| crystal | system | functional | remark | ω_max of the defect (harmonic, host fixed) [cm⁻¹] | Bader charge q_Bader of that F [e] |
|---|---|---|---|---|---|
| fluorine-on-oxygen substitutional defect in InGaZnO4 (amorphous, low density, 5.53 g/cm³) | charge -1, as a fluoride ion, with two electrons trapped near it, with F bonded to Ga at 1.86 Å, In at 2.32 Å, In at 2.62 Å | DFT (r2SCAN) | a learned potential made the glass; a lower form of another sort isn't counted | 451 | -0.81 |